Compound  Symmetry  Case  Theory  Result  experiment
RuGe  P6/mmm, no. 191  on the lattice of FeGe  HSEsol  average DOS within approximately ±0.2 eV of the Fermi level 0.377 states/eV per atom; degree of spin polarisation around EF -42.18 %; largest single-site spin moment (m_max) 1.006 μ_B  -
α-Y2Si2O7  P-1  +1% uniaxial strain along [001]  r²SCAN+D3(BJ)-ATM  mean high-frequency relative permittivity 3.281; direction-averaged n(0) 1.811  unstrained Y2Si2O7 (phase not stated): refractive index 1.744 (at 589 nm, greatest principal value)
MnNiTe  R3m  -  PBEsol+SOC  magnetic moment 0.00 μB per atom  -
Hf3SSeTe4  P3m1, no. 156  +0.8% biaxial strain in the (0001) plane  HSE06+D3(BJ)  calculated band gap 0.00 eV  -
Ga2SiSe  I-42d, no. 122  -  PBEsol+D3  bulk modulus K 67 GPa  -
Sn3Ge2SiN8  R3m  +1% uniaxial strain along [1-100], other dimensions held  HSE  mean nearest-neighbour distance 1.930 Å; d_min(Si–first shell) 1.784 Å; longest Si–X distance (X = first-shell neighbor) 1.861 Å  -
iron monoarsenide  I4_1md, no. 109  -  r²SCAN+rVV10  average DOS within approximately ±0.2 eV of the Fermi level 0.758 states/eV per atom; Fermi velocity averaged over the Fermi surface 3.145 10⁵ m/s; degree of spin polarisation around EF -36.46 %; largest single-site spin moment (m_max) 2.459 μ_B  FeAs (MnP type, Pnma): ordered moment 0.51 μB (for Fe, double helix)
TaFeGa5  P4/mmm  -2.25% biaxial strain in the (001) plane, other dimensions held  optPBE-vdW  R(589 nm) 51.48 %; 589 nm refractive index 3.347; imaginary refractive index (589 nm) 2.949; 193 nm refractive index 1.478; imaginary refractive index (193 nm) 3.173  -